Calculations on YGa2Al3N6 (space group Cm) with GGA-PBEsol yield a mean Y-site bond distance (CN = 4) of 2.264 Å.